DFT results

orthorhombic NaPdF3 (Pnma, orthorhombic) by r2SCAN -> density 4.72 g/cm³, energy above competing phases 4 meV/atom, cohesive energy 3.62 eV/atom
monoclinic CaV3O6 (P21/c, monoclinic) by r²SCAN+U -> density 4.45 g/cm³, energy above competing phases 2 meV/atom
tetragonal Rb2NaMnF6 (I4/mmm, tetragonal) by r²SCAN+U -> density 4.01 g/cm³, energy above competing phases -34 meV/atom
L10 CrPt (P4/mmm, tetragonal) by r2SCAN -> density 14.36 g/cm³, cohesive energy 5.06 eV/atom, states at Fermi level 0.55 per eV per atom
Re2C (P63/mmc) by r2SCAN -> density 18.48 g/cm³, energy above competing phases -30 meV/atom, cohesive energy 7.65 eV/atom, states at Fermi level 0.24 per eV per atom
tetragonal Ga2GeTe (I-42d, tetragonal) by PBEsol -> density 5.37 g/cm³, energy above competing phases -1 meV/atom
monoclinic NaH3Se2O6 (P21/c, monoclinic) by r²SCAN+rVV10 -> density 3.39 g/cm³, energy above competing phases 27 meV/atom, cohesive energy 3.64 eV/atom; vs measured: density = 3.2 g/cm³ (298 K, directly measured density)
BaRh6B4 (P6/mmm) by r2SCAN -> density 8.37 g/cm³, energy above competing phases 56 meV/atom, cohesive energy 5.81 eV/atom, states at Fermi level 0.26 per eV per atom
cubic LiRu2Si (Fm-3m, cubic) by r2SCAN -> density 8.23 g/cm³, energy above competing phases 81 meV/atom, cohesive energy 5.05 eV/atom, states at Fermi level 0.89 per eV per atom
orthorhombic HfNb5 (Cmmm, orthorhombic) by r2SCAN -> density 9.54 g/cm³, energy above competing phases 37 meV/atom, cohesive energy 6.37 eV/atom, states at Fermi level 1.34 per eV per atom
wolframite-type MgWO4 by r²SCAN+U -> density 6.89 g/cm³, energy above competing phases -100 meV/atom; vs measured: density = 6.89 g/cm³
monoclinic InSbSe (C2/m, monoclinic) by r2SCAN -> density 5.54 g/cm³, energy above competing phases 121 meV/atom, cohesive energy 2.82 eV/atom